Simulation summary

| formula | space group | functional | remark | alloy formation enthalpy from the Fm-3m parent compounds InSb and AlSb [meV atom⁻¹] |
|---|---|---|---|---|
| tetragonal ordered Al0.5In0.5Sb | P4/mmm | GGA-PBE | doubtful: it includes the strain energy of another functional's geometry | 35.65 |